Computed values

SrNi2As(10-14) slab [R-3m], no spin by DFT-PBEsol => E_surf 1.0 J/m^2
MgZn2As2 [P-3m1] by DFT-HSE06 => HSE06 hole complexity factor 0.9, hole mass m_h along the lowest-mass direction with the HSE06 hybrid functional 0.65 m0, m_h* in the heaviest direction (HSE06) 0.86 m0, HSE06 minimum direct VB1–VB2 splitting near the VBM 0.03 eV, assured hole Fermi surface complexity factor (HSE06) 0.9, assured m*_DOS,h (HSE06) 0.65 m0
NH4AlGeO4 [I-4] by DFT-r2SCAN => conduction-band density of states effective mass 0.47 m0, density of states effective mass of holes m_dh 5.73 m0, smallest vertical gap to the next band up among states near the conduction band edge 3.94 eV, m*_e along the lightest axis 0.48 m0, electron effective mass in the heaviest direction 0.48 m0, magnitude of the exchange splitting of the conduction band edge 0.00 eV
Li2MgB3 [P63/mmc] by r²SCAN, for the best-conducting or the mean polarisation => lowest plasmon energy (best-conducting or mean polarization) 7.10 eV
Cs2Hg2ZnSnSb4 [Pmn21] by DFT-HSE06 => formation energy from the elements -0.3 eV atom⁻¹
KNa3Li2AlAs3 [P-1] by DFT-r2SCAN => formation energy from the elements -0.7 eV atom⁻¹
gallium vanadate [R3c] by DFT-r2SCAN => cell volume per atom 15 A^3/atom
MgTeS3(11-20) slab [R3c] by r²SCAN+rVV10 => E_surf 0.5 J/m^2
HfSeS2 [P21/m], temperature: 300 by Boltzmann equation in r²SCAN+rVV10 => direction-averaged lattice contribution to the thermal conductivity at 300 K from Boltzmann transport theory at the r2SCAN level 10.16 W/mK, smallest principal value of the lattice thermal conductivity tensor at 300 K from r²SCAN with van der Waals interactions 1.49 W/mK, max-to-min anisotropy ratio of the phonon thermal conductivity at 300 K from r²SCAN BTE calculations 13.80, mode-averaged phonon linewidth normalized by frequency at 300 K in r2SCAN with van der Waals corrections 1.0 %, Wigner coherence term as a fraction of the total lattice thermal conductivity at 300 K (r2SCAN, Boltzmann transport) 0.80 %
Mg4Ti5N9 [C2/m] by DFT-r2SCAN => formation energy from the elements -1.6 eV atom⁻¹
Be2SnGeP4 [I-42m] by DFT-HSE06 => theoretical minimum direct band gap 1.96 eV
KZn4As2P [P4/mmm] by DFT-r2SCAN => modulus of rigidity (G) 20 GPa, Young's modulus (Y) 52 GPa